First-principles data

* Li2HI in P4/mmm: DFT (PBEsol) (remark: doubtful: the cell and its end members may not have kept one structure) energy of mixing from LiH and LiI in the Fm-3m structure 297.9 meV/atom